Computed values

## BiSb3Te3S3 (Cm)
HSE06 + SOC results
undoped Seebeck coefficient (300 K): -65 μV/K
undoped Seebeck coefficient (600 K): -43 μV/K
undoped Seebeck coefficient (900 K): -35 μV/K

## enargite (Cu3AsS4)
r2SCAN + SOC results
remark: The undoped crystal's own electrons and holes change the coefficient by 10 μV/K or more up to 10¹⁸ per cm³ at 300 K, up to 10²⁰ at 600 K and up to 10²⁰ at 900 K, and the second set's often at heavier doping and lower temperature too. Those values, of which some even have their sign reversed, hang on the gap, and on giving electrons and holes the same relaxation time. r2SCAN usually makes a gap too narrow. HSE06 gives these bands a gap of 0.94 eV
undoped Seebeck coefficient (c, 300 K): -236 μV/K
undoped Seebeck coefficient (c, 600 K): -52 μV/K
undoped Seebeck coefficient (c, 900 K): 48 μV/K

## AlRhFeTi (F-43m)
HSE06 + SOC results
undoped Seebeck coefficient (900 K): 245 μV/K

## CrB-type TaB
r2SCAN + SOC results
remark: The undoped crystal's own electrons and holes change the coefficient by 10 μV/K or more up to 10²¹ per cm³ at 300 K, up to 10²¹ at 600 K and up to 10²¹ at 900 K, and the second set's often at heavier doping and lower temperature too. Those values, of which some even have their sign reversed, hang on the overlap, and on giving electrons and holes the same relaxation time. r2SCAN can close a real gap. HSE06 gives these bands no gap
undoped Seebeck coefficient (c, 300 K): -11 μV/K
undoped Seebeck coefficient (c, 600 K): -21 μV/K
undoped Seebeck coefficient (c, 900 K): -28 μV/K

## CuGeSiP3 (Cm)
r2SCAN + SOC results
remark: The undoped crystal's own electrons and holes change the coefficient by 10 μV/K or more up to 10²⁰ per cm³ at 300 K, up to 10²⁰ at 600 K and up to 10²⁰ at 900 K, and the second set's often at heavier doping and lower temperature too. Those values, of which some even have their sign reversed, hang on the overlap, and on giving electrons and holes the same relaxation time. r2SCAN can close a real gap. HSE06 gives these bands a gap of 0.37 eV
undoped Seebeck coefficient (third, 300 K): 48 μV/K
undoped Seebeck coefficient (third, 600 K): -57 μV/K
undoped Seebeck coefficient (third, 900 K): -140 μV/K

## CaSr2AsN (Imma)
r2SCAN + SOC results
remark: The undoped crystal's own electrons and holes change the coefficient by 10 μV/K or more up to 10¹⁸ per cm³ at 900 K, and the second set's often at heavier doping and lower temperature too. Those values hang on the gap, and on giving electrons and holes the same relaxation time. r2SCAN usually makes a gap too narrow. HSE06 gives these bands a gap of 1.09 eV
undoped Seebeck coefficient (a, 600 K): -142 μV/K
undoped Seebeck coefficient (a, 900 K): -126 μV/K
undoped Seebeck coefficient (b, 600 K): -192 μV/K
undoped Seebeck coefficient (b, 900 K): -189 μV/K
undoped Seebeck coefficient (c, 600 K): -314 μV/K
undoped Seebeck coefficient (c, 900 K): -171 μV/K

## Ag3SbS4 (Pmn2_1)
r2SCAN + SOC results
remark: The undoped crystal's own electrons and holes change the coefficient by 10 μV/K or more up to 10¹⁸ per cm³ at 600 K and up to 10¹⁹ at 900 K, and the second set's often at heavier doping and lower temperature too. Those values, of which some even have their sign reversed, hang on the gap, and on giving electrons and holes the same relaxation time. r2SCAN usually makes a gap too narrow. HSE06 gives these bands a gap of 1.20 eV
undoped Seebeck coefficient (300 K): -652 μV/K
undoped Seebeck coefficient (600 K): -344 μV/K
undoped Seebeck coefficient (900 K): -232 μV/K

## Ca2Sb (I4/mmm)
r2SCAN + SOC results
remark: The undoped crystal's own electrons and holes change the coefficient by 10 μV/K or more up to 10²⁰ per cm³ at 300 K, up to 10²¹ at 600 K and up to 10²¹ at 900 K, and the second set's often at heavier doping and lower temperature too. Those values, of which some even have their sign reversed, hang on the gap, and on giving electrons and holes the same relaxation time. r2SCAN usually makes a gap too narrow. HSE06 gives these bands a gap of 0.43 eV
undoped Seebeck coefficient (a, 300 K): -98 μV/K
undoped Seebeck coefficient (a, 600 K): -96 μV/K
undoped Seebeck coefficient (a, 900 K): -97 μV/K
undoped Seebeck coefficient (c, 300 K): 223 μV/K
undoped Seebeck coefficient (c, 600 K): 192 μV/K
undoped Seebeck coefficient (c, 900 K): 105 μV/K

## SnCuTm (P6_3/mmc)
HSE06 results
undoped Seebeck coefficient (300 K): -2 μV/K
undoped Seebeck coefficient (600 K): -4 μV/K
undoped Seebeck coefficient (900 K): -7 μV/K

## GaTe (R-3m)
r2SCAN + SOC results
remark: The undoped crystal's own electrons and holes change the coefficient by 10 μV/K or more up to 10¹⁸ per cm³ at 600 K and up to 10¹⁹ at 900 K, and the second set's often at heavier doping and lower temperature too. Those values, of which some even have their sign reversed, hang on the gap, and on giving electrons and holes the same relaxation time. r2SCAN usually makes a gap too narrow. HSE06 gives these bands a gap of 0.70 eV
undoped Seebeck coefficient (a, 300 K): -365 μV/K
undoped Seebeck coefficient (a, 600 K): -257 μV/K
undoped Seebeck coefficient (a, 900 K): -214 μV/K
undoped Seebeck coefficient (c, 300 K): 285 μV/K
undoped Seebeck coefficient (c, 600 K): 144 μV/K
undoped Seebeck coefficient (c, 900 K): 95 μV/K

## SbAsTe3 (C2/m)
HSE06 + SOC results
undoped Seebeck coefficient (third, 300 K): 234 μV/K
undoped Seebeck coefficient (third, 600 K): 165 μV/K
undoped Seebeck coefficient (third, 900 K): 104 μV/K

## hexagonal WO3 (P6/mmm)
r2SCAN + SOC results
remark: The undoped crystal's own electrons and holes change the coefficient by 10 μV/K or more up to 10¹⁸ per cm³ at 600 K and up to 10¹⁹ at 900 K, and the second set's often at heavier doping and lower temperature too. Those values, of which some even have their sign reversed, hang on the gap, and on giving electrons and holes the same relaxation time. r2SCAN usually makes a gap too narrow. HSE06 gives these bands a gap of 1.68 eV
undoped Seebeck coefficient (a, 600 K): -588 μV/K
undoped Seebeck coefficient (a, 900 K): -411 μV/K
undoped Seebeck coefficient (c, 600 K): -604 μV/K
undoped Seebeck coefficient (c, 900 K): -416 μV/K

## ordered Mg0.5Cd0.5SnP2 (I-4)
HSE06 + SOC results
undoped Seebeck coefficient (a, 900 K): -557 μV/K
undoped Seebeck coefficient (c, 900 K): -489 μV/K

## In3AgP2Te2 (P-4m2)
r2SCAN + SOC results
remark: The undoped crystal's own electrons and holes change the coefficient by 10 μV/K or more up to 10¹⁹ per cm³ at 600 K and up to 10²⁰ at 900 K, and the second set's often at heavier doping and lower temperature too. Those values, of which some even have their sign reversed, hang on the gap, and on giving electrons and holes the same relaxation time. r2SCAN usually makes a gap too narrow. HSE06 gives these bands a gap of 0.60 eV
undoped Seebeck coefficient (300 K): -308 μV/K
undoped Seebeck coefficient (600 K): -162 μV/K
undoped Seebeck coefficient (900 K): -111 μV/K

## HgCd3O4 (Pmn21)
r2SCAN + SOC results
remark: The undoped crystal's own electrons and holes change the coefficient by 10 μV/K or more up to 10²⁰ per cm³ at 300 K, up to 10²⁰ at 600 K and up to 10²¹ at 900 K, and the second set's often at heavier doping and lower temperature too. Those values, of which some even have their sign reversed, hang on the gap, and on giving electrons and holes the same relaxation time. r2SCAN usually makes a gap too narrow. HSE06 gives these bands a gap of 0.56 eV
undoped Seebeck coefficient (a, 300 K): -81 μV/K
undoped Seebeck coefficient (a, 600 K): -63 μV/K
undoped Seebeck coefficient (a, 900 K): -60 μV/K
undoped Seebeck coefficient (b, 300 K): -83 μV/K
undoped Seebeck coefficient (b, 600 K): -63 μV/K
undoped Seebeck coefficient (b, 900 K): -59 μV/K

## BaGe7P12 (R-3)
r2SCAN + SOC results
remark: The undoped crystal's own electrons and holes change the coefficient by 10 μV/K or more up to 10¹⁸ per cm³ at 900 K, and the second set's often at heavier doping and lower temperature too. Those values hang on the gap, and on giving electrons and holes the same relaxation time. r2SCAN usually makes a gap too narrow. HSE06 gives these bands a gap of 1.62 eV
undoped Seebeck coefficient (a, 900 K): 164 μV/K
undoped Seebeck coefficient (c, 900 K): 27 μV/K